DFT results

crystal  space group  theory  result
CdMn(CO3)2  R-3, No. 148  r2SCAN+U  electron mass (in the ab plane) 0.57 m_e; electron mass (along c) 4.0 m_e
La3CuO6  P2/m, No. 10  r2SCAN  electron mass (along b) 1.0 m_e; electron mass (along a) 2.5 m_e
C10H13Cl3N4Ni  Cc  r2SCAN+rVV10  electron mass (along b) 20 m_e; electron mass (along a) 22 m_e
Sr10Cu5WMo4O30  C2/m  r2SCAN  electron mass (at 12° from the normal to the bc plane) 0.84 m_e; electron mass (at 12° from c) 3.2 m_e
C10H16N2O3S4  C2/c, No. 15  r2SCAN+rVV10  electron mass (along b) 5.0 m_e; electron mass (along c) 9.0 m_e
Ca4SeS3  P4/mmm  r2SCAN  electron mass (in the ab plane) 0.42 m_e; electron mass (along c) 0.44 m_e
C7H8ClCuN3O2  P-1  r2SCAN+rVV10  electron mass (along b) 19 m_e
Fe2Cr3O12  P-1  r2SCAN+U  electron mass (at 5° from a) 11 m_e; electron mass (at 8° from the normal to the ab plane) 22 m_e; electron mass (at 14° from b) 46 m_e
Sm2SCl4  C2/c, No. 15  r2SCAN  electron mass (at 25° from [101]) 0.80 m_e; electron mass (along b) 2.7 m_e; electron mass (at 16° from [10−1]) 6.4 m_e
BaPbAl4O8  Imm2  r2SCAN  electron mass (along c) 0.98 m_e; electron mass (along b) 1.5 m_e; electron mass (along a) 1.7 m_e
Cs4Au2BiP  Amm2, No. 38  r2SCAN+rVV10  electron mass (along c) 0.36 m_e; electron mass (along b) 0.54 m_e; electron mass (along a) 0.59 m_e
K2FeGeO4  I-4  r2SCAN+U  electron mass (in the ab plane) 0.44 m_e; electron mass (along c) 0.46 m_e